Q: What does r2SCAN+rVV10, from the optical spectrum give for RhMgLu2 (space group Fm-3m)?
A: The intraband plasma frequency is 4.68 eV.

Task: estimate the r2SCAN, from the optical spectrum result for TiLiO2 (space group I41/amd).
Answer: intraband plasma frequency 2.75 eV

Q: What does r2SCAN, from the optical spectrum give for Ru3NbC (space group Pm-3m)?
A: The intraband plasma frequency is 4.28 eV.

Q: What does r2SCAN, from the optical spectrum give for Rh6Sc2P (space group Fm-3m)?
A: The intraband plasma frequency is 4.30 eV.

Q: What does r2SCAN, from the optical spectrum give for Cu2SrAs2 (space group I4/mmm)?
A: The intraband plasma frequency is 6.90 eV.

Q: What does r2SCAN+rVV10, from the optical spectrum give for Pd2Te4Se3 (space group P3m1)?
A: The intraband plasma frequency is 3.05 eV.

Q: What does PBE, from the optical spectrum give for PdMgLi (space group Pnma) (wavelength: 633, thickness: 10)?
A: The intraband plasma frequency is 5.70 eV.

Q: What does r2SCAN, from the optical spectrum give for GaPdCa (space group Pnma)?
A: The intraband plasma frequency is 4.31 eV.

Q: What does r2SCAN, from the optical spectrum give for ScTe (space group P63/mmc) (wavelength: 800, thickness: 10)?
A: The intraband plasma frequency is 2.31 eV.

Task: estimate the r2SCAN, from the optical spectrum result for Bi2Te (space group P-3m1).
Answer: intraband plasma frequency 10.17 eV

Q: What does r2SCAN+rVV10, from the optical spectrum give for ordered LiHg0.5Zn0.5 (space group F-43m)?
A: The intraband plasma frequency is 7.79 eV.

Task: estimate the r2SCAN, from the optical spectrum result for PdSb2 (space group Pnnm).
Answer: intraband plasma frequency 4.43 eV

Q: What does r2SCAN+rVV10, from the optical spectrum give for ThCl2 (space group P-3m1)?
A: The intraband plasma frequency is 3.33 eV.

Q: What does PBEsol, from the optical spectrum give for BiPd2Sb (space group P-6m2) (wavelength: 633, thickness: 10)?
A: The intraband plasma frequency is 6.83 eV.

Q: What does r2SCAN, from the optical spectrum give for Sc3CuC4 (space group Immm)?
A: The intraband plasma frequency is 3.20 eV.

Task: estimate the r2SCAN, from the optical spectrum result for CuLiS4 (space group Pna21).
Answer: intraband plasma frequency 3.08 eV

Q: What does r2SCAN, from the optical spectrum give for AlCaSi (space group I41md)?
A: The intraband plasma frequency is 3.98 eV.

Q: What does r2SCAN+rVV10, from the optical spectrum give for Ga4Ni3Na6K2 (space group P-3m1)?
A: The intraband plasma frequency is 4.13 eV.

Q: What does r2SCAN, from the optical spectrum give for Pt2ZrLi (space group Fm-3m)?
A: The intraband plasma frequency is 7.20 eV.

Q: What does r2SCAN, from the optical spectrum give for Zr3Te (space group I-4) (wavelength: 633, thickness: 10)?
A: The intraband plasma frequency is 1.39 eV.

Q: What does r2SCAN+rVV10, from the optical spectrum give for Bi3Ba (space group Pm-3m)?
A: The intraband plasma frequency is 6.28 eV.

Task: estimate the r2SCAN, from the optical spectrum result for Hf4B2N3 (space group P-3m1).
Answer: intraband plasma frequency 6.36 eV

Q: What does r2SCAN, from the optical spectrum give for VNb2SiC (space group Cmcm)?
A: The intraband plasma frequency is 3.56 eV.

Q: What does PBEsol, from the optical spectrum give for HfInS2 (space group R-3m) (wavelength: 633, thickness: 10)?
A: The intraband plasma frequency is 4.44 eV.

Q: What does r2SCAN, from the optical spectrum give for Sc2GeSi2 (space group Pmmn)?
A: The intraband plasma frequency is 3.95 eV.

Task: estimate the r2SCAN, from the optical spectrum result for VZrP (space group Pnma).
Answer: intraband plasma frequency 2.77 eV

Task: estimate the PBEsol, from the optical spectrum result for ZnPt2Li2Ge2 (space group Pmm2) (wavelength: 633, thickness: 10).
Answer: intraband plasma frequency 6.78 eV

Task: estimate the r2SCAN, from the optical spectrum result for SnPtSc (space group Pnma).
Answer: intraband plasma frequency 3.89 eV

Q: What does r2SCAN, from the optical spectrum give for K2Ag3BH4 (space group P3m1) (wavelength: 633, thickness: 10)?
A: The intraband plasma frequency is 4.63 eV.

Task: estimate the r2SCAN, from the optical spectrum result for Pd2BaSb2 (space group I4/mmm).
Answer: intraband plasma frequency 4.87 eV

Task: estimate the r2SCAN, from the optical spectrum result for TiOI (space group Pmmn).
Answer: intraband plasma frequency 2.53 eV

Q: What does r2SCAN, from the optical spectrum give for W3NaO9 (space group P-3m1) (wavelength: 633, thickness: 10)?
A: The intraband plasma frequency is 4.09 eV.